Calculated properties

Compound, Space group, Case, Theory, Remark, Result
Hg3Pb3S2Te4, P4mm, -, DFT-r2SCAN, -, DOS within ~0.4 eV of EF 0.404 states/eV per atom
Nb3Fe8Zn, P3m1, -, DFT-PBEsol, not the ground state, DOS within ~0.4 eV of EF 1.166 states/eV per atom; spin polarisation in the vicinity of the Fermi level -3.34 %; maximum local spin moment 1.187 μB
Ga5CrY, P4/mmm, NM calculation, DFT-PBEsol, -, DOS within ~0.4 eV of EF 0.771 states/eV per atom; total energy with respect to the ferromagnetically initialized calculation 272.3 meV per Cr atom
WVNbTaTe8, Cm, +4.5% biaxial strain parallel to (100), DFT (LDA), -, DOS within ~0.4 eV of EF 0.652 states/eV per atom; spin polarisation in the vicinity of the Fermi level -8.28 %; maximum local spin moment 1.289 μB
Fe2Al3Sn, Fd-3m, -, DFT-PBEsol, -, DOS within ~0.4 eV of EF 0.714 states/eV per atom; Voigt–Reuss–Hill shear modulus 45.91 GPa; E_Hill 123.9 GPa; c11 241.4 GPa; c12 84.42 GPa; c44 31.57 GPa
ordered BaMg2Zn0.5Cd0.5Cu, P4mm, -, HSEsol, doubtful, DOS within ~0.4 eV of EF 0.508 states/eV per atom
Ag2CuNTe4, I-4, -, DFT-PBEsol, -, DOS within ~0.4 eV of EF 0.468 states/eV per atom
Hf2STe3, C2/m, "+3% biaxial strain in the (100) plane, other dimensions held", rev-vdW-DF2, -, DOS within ~0.4 eV of EF 0.231 states/eV per atom; elastic strain energy 14.08 meV atom⁻¹; average in-plane stress (tensile positive) 2.505 GPa
TaMo4Se10, P1, at 1.5 GPa, HSE06+D3(BJ), -, DOS within ~0.4 eV of EF 0.245 states/eV per atom
ZrIr, Pmma, -, DFT-PBEsol, -, DOS within ~0.4 eV of EF 0.711 states/eV per atom
PtIr3Rh4Mn4Si4, P-43m, -, SCAN+rVV10, -, DOS within ~0.4 eV of EF 0.382 states/eV per atom; spin polarisation in the vicinity of the Fermi level 15.54 %; maximum local spin moment 3.848 μB
SrCaRu2O6, C2/m, -, DFT-HSE06, -, DOS within ~0.4 eV of EF 0.296 states/eV per atom
FeMnCsO6, P-31m, -, DFT-r2SCAN, not the ground state, DOS within ~0.4 eV of EF 0.402 states/eV per atom; spin polarisation in the vicinity of the Fermi level 73.57 %; maximum local spin moment 2.345 μB
FeLuSi, Pnma, in the unit cell of ScFeSi, WC, -, DOS within ~0.4 eV of EF 0.930 states/eV per atom
BiPd4InSb2, P1, -, DFT-HSE06, -, DOS within ~0.4 eV of EF 0.339 states/eV per atom
Zn6NbZr, Cmmm, "chemically ordered, P4/mmm", DFT-PBEsol, -, DOS within ~0.4 eV of EF 0.520 states/eV per atom
GaAl5P5Sb, P3m1, -, DFT-PBEsol, -, DOS within ~0.4 eV of EF 0.068 states/eV per atom
NbZr3O8, Pmm2, -, TPSS, -, DOS within ~0.4 eV of EF 0.333 states/eV per atom
Sn7Si2C3, Cm, -, DFT-r2SCAN, -, DOS within ~0.4 eV of EF 0.135 states/eV per atom
Ga3NiPdPtZr3, P-62m, -, DFT-r2SCAN, -, DOS within ~0.4 eV of EF 0.365 states/eV per atom
Sn2AgAu8, C2/m, [100] axis strained uniaxially by -1%, vdW-DF-cx, -, DOS within ~0.4 eV of EF 0.292 states/eV per atom
Zr8C4O, P-4m2, -, DFT (LDA), -, DOS within ~0.4 eV of EF 0.553 states/eV per atom
PtRhScMg, P4/nmm, -, HSE12s, -, DOS within ~0.4 eV of EF 0.306 states/eV per atom
Ge5Si8C, R3m, -1% biaxial strain parallel to (0001), GFN1-xTB (tight binding), -, DOS within ~0.4 eV of EF 0.092 states/eV per atom; elastic strain energy 2.630 meV atom⁻¹; average in-plane stress (tensile positive) -1.966 GPa